DFT results

RPBE//rev-vdW-DF2 run on the reaction Al(N(CH3)2)Cl* → Al(N(CH3)2)* + Cl* on Al/Rh-terminated RhAl(110) (remark: this method puts whole depositions too far uphill) finished: reaction energy E_rxn, non-interacting separate adsorbates = 0.29 eV
HSE06-D3(BJ)//r2SCAN+rVV10 run on amorphous TiO2 with 4.1 OH per 100 Å² of surface, reaction O-H* + Hf(NMe2)4 → O-Hf(NMe2)3* + HNMe2 (Hf(NMe2)4 = tetrakis(dimethylamido)hafnium), 1.46 nm² surface unit cell (remark: not checked against measurements; one patch of a glass that a learned potential made) finished: E(adsorbed products) − E(separated reactants) = -3.50 eV, reaction energy from the separated reactants to the separated products = -2.11 eV, energy cost of desorbing the volatile by-product = 1.38 eV
r2SCAN+rVV10//rev-vdW-DF2 run on the reaction Pt(CH3)2(cod)* → Pt(CH3)(cod)* + CH3* on Si-terminated PtSi(011) (axes b < a < c), cod: 1,5-cyclooctadiene (remark: this method puts whole depositions too far uphill) finished: reaction energy E_rxn, non-interacting separate adsorbates = -1.63 eV
rev-vdW-DF2//r2SCAN+rVV10 run on amorphous HfO2 with 6.7 OH per 100 Å² of surface, reaction C3H7O* → C3H6 + O* + H* at a full inhibitor layer of isopropanol (bound by iPrOH + OH* → C3H7O* + H2O; 5.0 per nm²), 1.19 nm² surface unit cell (remark: r2SCAN+rVV10 missed its lab check on layers' densities and losses; one patch of a glass that a learned potential made) finished: ΔE_rxn (adsorbed products) = 0.75 eV, ΔE_rxn to the separated products = 1.04 eV, energy cost of desorbing the volatile by-product = 0.29 eV